According to ωB97M-V//r2SCAN+rVV10 with a CCSD(T) cluster correction, the etch step (*O)2Si(OH)2 + SF4(g) → (*O)2SiF(OH) + SF3(OH)(g) (SF4 replacing OH) on α-quartz SiO2(0001) with 9.7 OH per nm², all in geminal Si(OH)2 pairs (1.44 nm² cell) (remark: r2SCAN+rVV10 missed its lab check on barriers) has an activation barrier (from the adsorbed state) of 1.03 eV, a transition-state energy (relative to the separated reactants) of 0.75 eV, a reverse barrier (from the adsorbed products) of 1.03 eV and an overall barrier (largest rise from any state to a later one, desorption included) of 1.10 eV.

According to HSE06-D3(BJ)//r2SCAN+rVV10, the etch step (*Si)GeBr3 + HF(g) → *SiH + GeBr3F(g) (HF breaking the last Ge-Si back bond) on Si(111) with every top Si atom bearing a single H (1.15 nm² cell) (remark: r2SCAN+rVV10 missed its lab check on barriers; a lower path may exist) has an activation barrier (from the adsorbed state) of 2.59 eV, a transition-state energy (relative to the separated reactants) of 2.36 eV and a reverse barrier (from the adsorbed products) of 2.06 eV.